monoclinic Zn₃SSeTe [Cm], -2.4% uniaxial strain along [010], other dimensions held; revPBE+D3(BJ); theoretical band-gap energy: 1.32 eV
K2FeCoSe4 [C2], -1.2% biaxial strain in the (001) plane; DFT (PBEsol); theoretical band-gap energy: 0.00 eV